Calculated properties

Within G0W0@r2SCAN (with r2SCAN's spin-orbit coupling added), tetragonal Ag2BeSnS4 (#82) is found to have a calculated spin-orbit-corrected G0W0 minimum direct gap of 2.15 eV and a calculated G0W0+SOC direct–fundamental gap difference of 0.00 eV.
orthorhombic LuHf2ZrN5 (#63) was studied in r2SCAN, where its calculated density equals 10.29 g/cm³, its decomposition energy (negative if stable) equals -19 meV per atom and its cohesive energy per atom equals 7.11 eV/atom.